gas-phase ion-pair formation e⁻ + TaCl4(OMe) → TaCl3(OMe)⁺ + Cl⁻ + e⁻ by r²SCAN-D4//ωB97X-D3(BJ) (remark: not checked against measurements) => thermochemical threshold at 0 K 6.78 eV
clean platinum (111) surface, reaction MoO2Cl2 → MoO2Cl* + Cl* at a full inhibitor layer of bis(dimethylamino)dimethylsilane (bound by SiMe2(NMe2)2 → SiC6H17N2* + ½ H2; 1.2 per nm²), less one molecule per cell,, 10 Pa gas pressure, 1.67 nm² cell by transition-state theory on r²SCAN+rVV10 (remark: not checked against measurements; the product can fall back, so it assumes a further step that takes 1 s; with estimated vibrations) => log10 of the site-normalised net rate (s⁻¹) at 250 °C, parallel reactions not considered 4.1, log10 of the site-normalised net rate (s⁻¹) at 400 °C, parallel reactions not considered 2.1, log10 of the site-normalised net rate (s⁻¹) at 550 °C, parallel reactions not considered -0.6
amorphous InGaZnO<sub>4</sub> with one O atom replaced by N, O site coordinated by one Zn (1.97 Å), one Ga (2.01 Å) and two In (2.11, 2.54 Å) in the pristine host by hybrid DFT (HSE06) (remark: a learned potential made the glass; not checked against measurements, and a related check on crystals missed; a single hole may be bound too weakly; one site in one model) => effective correlation energy U 0.23 eV
surface reaction cyclo[CH(CH<sub>2</sub>CH<sub>3</sub>)CH<sub>2</sub>CH<sub>2</sub>CH<sub>2</sub>CH<sub>2</sub>](ads) → cyclo[C(CH<sub>2</sub>CH<sub>3</sub>)CH<sub>2</sub>CH<sub>2</sub>CH<sub>2</sub>CH<sub>2</sub>](ads) + H(ads) on Ir(111) by RPBE//rev-vdW-DF2 (remark: further bonds break past the saddle; the reactant is unbound in this method, so this means little) => E<sub>a</sub> from the adsorbed reactant 0.73 eV